| crystal | space group | theory | result |
|---|---|---|---|
| Na2AuC6 | P-3m1 | DFT-PBE | energy of formation -0.04 eV per atom |
| silver thallium antimonide Ag2TlSb | P-6m2, no. 187 | PBEsol with the coupling to phonons | Sommerfeld coefficient γ 5.75 mJ/(mol K²) |